{"compound": "O at an interstitial site in amorphous Ga-Zn oxide (Ga:Zn = 5:1 at. ratio)", "system": "site where it relaxes to a peroxide ion in the 0 charge state, one O coordinated to Ga at 1.92 and 2.02 Å, the other to Zn at 1.99 Å and Ga at 2.05 Å, Fermi level at the CBM, relative to ½O2", "method": "DFT (r2SCAN)", "remark": "a learned potential made the glass; not checked against measurements, and a related check on crystals missed; a single hole may be bound too weakly; one site in one model", "defect formation energy E^f[X^q] for q = -1 [eV]": -0.35}
{"compound": "initially bare amorphous InGaZnO4, after adsorbing 7.7 HBr per nm²", "system": "removal of one surface atom as GaBr3(g), 1.16 nm² cell", "method": "RPBE//r2SCAN+rVV10", "remark": "not checked against measurements; a rebuilt layer, which a real surface needn't reach; an upper bound; one patch of a glass that a learned potential made", "energy required for removal at the least strongly held site found, any ligands being taken from the surface [eV]": 1.85}
{"compound": "Si2H6 on the fully Si–Cl terminated Si(111) surface", "system": "0.87 intact molecules per nm²", "method": "ωB97M-V//r2SCAN+rVV10", "remark": "not checked against measurements; at best metastable, as a reacted form is lower in r2SCAN+rVV10", "adsorption energy (negative if bound) [eV]": -0.25}
{"compound": "MoN", "space_group": "Pnma", "system": "interstitial O, most stable site, O takes a site of N and pushes that atom out, O next to 6 Mo and 4 N, host N displaced off the lattice sites, O taken from H2O with release of H2", "method": "PBEsol on rescaled r2SCAN geometries", "remark": "not checked against measurements; the defect's cell may have distorted, which slightly raises its energy; the lowest interstitial has a host atom off its site, which may take a high barrier to reach; in the undisturbed crystal it would dissolve less, bind to vacancies much more strongly and perhaps move faster", "solution energy without ZPE correction [eV]": 3.88, "solution energy including r2SCAN zero-point energy [eV]": 3.65}
{"compound": "reaction Si2H6* → 2 SiH3* on Si-terminated CoSi2(111) precovered with 2.7 (Cp) per nm²", "system": "supercell area of 1.49 nm²", "method": "rev-vdW-DF2", "remark": "this method missed its lab check on clean surfaces' barriers; the barrier may be far too high, as the path may not begin at the reactant's lowest pose; the layer rearranges into a higher form than its reference, and a lower one may exist; the search may have missed a lower arrangement of the layer; the clean surface's cell may differ in width", "ETS(covered) − ETS(clean), both relative to the gas phase [eV]": 0.85}
{"compound": "Sc,P co-doped antipolar orthorhombic Pbca HfO2 with 6.25% Sc and 6.25% P on the cation sites", "system": "relaxed lattice parameters and positions (zero stress), one Hf28Sc2P2O64 SQS, no configurational averaging", "method": "DFT-LDA", "remark": "not checked against measurements", "total energy relative to the ferroelectric orthorhombic phase (Pca21) [meV per formula unit]": 13.7}
{"compound": "amorphous indium-zinc oxide (5:1 In:Zn)", "system": "O atom (bonded to 3 In and 1 Zn; 3.70 Å from the defect) at an O vacancy (charge +2; the missing O was bonded to 2 In and 2 Zn; nearest metals Zn at 2.3 Å, In at 2.4 Å, In at 2.4 Å, Zn at 2.7 Å and In at 3.8 Å)", "method": "DFT (r2SCAN)", "remark": "such values missed their lab check; a learned potential made the glass; the sign means little, as η is near 1", "C_Q(¹⁷O) [MHz]": -3.06, "EFG tensor asymmetry": 0.90}
{"compound": "reaction of HCl with Ga(OH)2(H2O)–OGa(OH)2(H2O) (model compound for Ga2O3) that cleaves the Ga–O linkage in aqueous solution", "system": "3 extra explicit H2O, [preassociated etchant] = 1 M, via initial coordination of the entering group to the metal", "method": "ωB97M-V/SMD//B3LYP-D4", "remark": "this method missed its lab check; the metal has fewer neighbors than in many solids, so may react far more easily than its film; the metal may hold too few waters; ωB97M-V's barriers on metals are below measured ones; forms with a further bridge, which can be much lower, were left out", "gas-phase electronic contribution to ΔG‡ at 25 °C [kJ mol⁻¹]": 24.0, "continuum solvation component of the Gibbs free energy barrier at 25 °C [kJ mol⁻¹]": 4.3, "ΔZPVE term in ΔG‡ (25 °C) [kJ mol⁻¹]": -2.2, "−TΔS contribution to ΔG‡ at 25 °C [kJ mol⁻¹]": 3.1}
{"compound": "gas-phase dissociative electron attachment e⁻ + InMe2Ph → InMePh⁻ + CH3", "method": "CCSD(T)//ωB97X-D3(BJ)", "remark": "not checked against measurements", "minimum energy thermochemically required for the reaction at 0 K [eV]": 1.13}
{"compound": "aqueous cleavage of the Si-Si bond of SiH(OSiH3)(SiH3)-SiH3 (a cluster model of silicon's native oxide) by acid hydrolysis with H3O⁺", "system": "1 M etchant, 3 more waters treated explicitly, associative channel, distinct from the lowest-lying path found", "method": "r2SCAN-D4/SMD//B3LYP-D4", "remark": "this method missed its lab check; probably too high, as the hydronium must stay beside the bond", "ΔG‡ at 25 °C (maximum rise in G from the reactants or any prior minimum) [kJ mol⁻¹]": 171.6}
{"compound": "monoclinic HfO2", "space_group": "P21/c", "system": "Nb on Hf's site next to interstitial F, in its lowest form at each charge", "method": "hybrid DFT (HSE06)", "remark": "the supercell may bias an open shell's anisotropy; not checked against measurements", "lowest principal value of the defect elastic dipole, q = +1, Fermi energy at the valence-band maximum (expansion positive) [eV]": -8.1, "intermediate principal double-force moment of the defect (elastic dipole, positive = expansive), charge +1, Fermi level at the top of the valence band [eV]": -3.6, "highest principal component of the elastic dipole tensor, P_max (charge state +1, Fermi level at the valence band maximum, positive for expansion of the host) [eV]": 2.9}
{"compound": "α-cristobalite SiO2(101) at 4.9 NH2/nm²", "system": "etch step (*O)3Si(NH2) + HCl(g) → (*O)3SiCl + NH3(g) (HCl replacing NH2), cell area 1.63 nm²", "method": "HSE06-D3(BJ)//r2SCAN+rVV10 with a CCSD(T) cluster correction", "remark": "r2SCAN+rVV10 missed its lab check on barriers; a higher saddle may lie on the way; a lower path may exist; the saddle covers only a later part of the step; the saddle covers only part of the step; the surface is metastable, as it has a lower form", "Ea,rev (from adsorbed products) [eV]": 1.07}